1. In5Al3P5As3 (P3m1): DFT (PBEsol) formation energy from the elements -0.29 eV atom⁻¹
2. CaPdO$_3$ (R$\bar{3}$): DFT (r2SCAN) formation energy from the elements -1.66 eV atom⁻¹
3. strontium magnesium molybdate (Sr$_2$MgMoO$_6$) (I4/m): r²SCAN+D3(BJ) formation energy from the elements -2.95 eV atom⁻¹
4. ordered Hf$_{0.5}$Zr$_{0.5}$Li (P4mm): DFT (PBEsol) formation energy from the elements 0.10 eV atom⁻¹